First-principles data

[MS-B86bl] ScIrCoGe in F-43m, at 15 GPa: density of states N(E) averaged over approximately EF ± 0.2 eV = 0.273 states/eV per atom, average band velocity magnitude at EF = 5.141 10⁵ m/s, spin polarization near the Fermi level = 91.13 %, largest atomic spin magnetic moment = 1.158 μB
[DFT-PBEsol] TaAgGa2 intermetallic in P4/mmm: V/N = 15.9 Å³/atom
[DFT-HSE06] cadmium mercury telluride Cd5Hg2Te7 in R3m: computed Eg^dir = 0.815 eV
[SevenNet-0 (machine-learned potential)] Ag3In2 in Fddd: structural energy difference relative to the P-3m1 form = 4.36 meV per atom
[DFT-PBEsol] barium ruthenium cadmium nitride Ba2RuCdN in P4/mmm (remark: without LO-TO splitting): maximum zone-center phonon frequency (no LO-TO splitting) = 666 cm^-1
[DFT-r2SCAN] Y2Ag6Al intermetallic in C2/m: density of states N(E) averaged over approximately EF ± 0.2 eV = 0.440 states/eV per atom
[PET-OMat-S (machine-learned potential)] BaSrMg5Au5 intermetallic in Pmmm (remark: without LO-TO splitting): maximum zone-center phonon frequency (no LO-TO splitting) = 302 cm^-1
[DFT-PBEsol] SnC6Si in Amm2: E_form = 0.75 eV atom⁻¹